When Sc5InO9 [Cm] is calculated with SevenNet-0 (machine-learned potential), the modulus of rigidity (Hill average) is 55.66 GPa, the VRH Young's modulus is 146.5 GPa, the max. Γ phonon freq. (computed cell) is 660.5 cm-1, the ΔE_mix vs. C2/m In2O3 and C2/m Sc2O3 is 11.59 meV/atom, the Poisson's ratio (Hill) is 0.316 and the polycrystalline longitudinal sound velocity is 6.713 km/s.